Crystal, Space group, Functional, Volumetric mass density [g/cc], Decomposition energy ΔEd (compound minus competing phases) [meV per atom], Cohesive energy [eV per atom], measured
ZnPtTeO6, "P-31c, #163", r2SCAN+rVV10, 8.01, 12, 4.15, -
Sc3TiO6, Ia-3, DFT (r2SCAN), 3.98, 15, 7.05, -
FeCrO3, R-3, DFT (r2SCAN), 5.26, 10, 5.39, FeCrO3 (R-3c): density 5 g/cm³
sulvanite-type Cu3VTe4, "P-43m, #215", r2SCAN+rVV10, 6.25, -26, 3.69, -